formula  space group  case  functional  remark  result  observed
GeTe  -  atomically thin sheet, +3% biaxial strain in its plane  GGA-PBE  -  calculated VBM–CBM gap 0.95 eV  -
Cd2Zn2Se3Te  Pmm2  -  PET-MAD-S 1.6 (machine-learned potential)  -  mean atomic volume 27.1 Å³/atom  -
RbLuV₂O₇  P4/mmm  -  PBE+U  -  E_form -2.67 eV per atom  -
ScTaP₂  P6₃/mmc  -  PET-MAD-S 1.6 (machine-learned potential)  -  bulk modulus 136 GPa  -
Nb₂AsP  Cm  -  PET-OMAD-S (machine-learned potential)  without LO-TO splitting  top zone-centre optical mode 390 cm⁻¹  -
Nb2O5  I4/mmm  -  HSE06  -  calculated Eg (direct) 2.359 eV  Nb2O5 (orthorhombic, Pbam): band gap 3.5 eV
MgZrCSe  P3m1  -  GGA-PBEsol  -  CBM effective mass 0.89 m₀  -
Zr₆Ni₁₆SiAs₆  Fm3̄m  -  GGA-PBE  -  maximum local spin moment 0.000 μ_B  -